Calculated properties

## unmodified ruthenium (0001), ordered monolayer of the phosphonic acid C4H11O3P (R-PO(OH)2 → RPO3H* + ½ H2, R = butyl), coverage 4.54 molecules nm⁻², 2 per surface cell
rev-vdW-DF2 results
remark: this kind of calculation missed its lab check
monolayer thickness (from the uncoated surface's top atom to the molecules', not counting H): 7.1 Å

## unmodified gold (111), ordered monolayer of the carboxylic acid C9H18O2 (R-COOH → RCOO* + ½ H2, R = octyl), coverage 5.49 molecules nm⁻², 2 per surface cell
rev-vdW-DF2 results
remark: this kind of calculation missed its lab check; without the herringbone reconstruction
monolayer thickness (from the uncoated surface's top atom to the molecules', not counting H): 11.6 Å